DFT results

SmKP2S7 in P21/c by r2SCAN => energy separation between the two highest valence bands 0.00 eV
BeO (beryllium oxide) in Pm-3n by r2SCAN => energy separation between the two highest valence bands 0.00 eV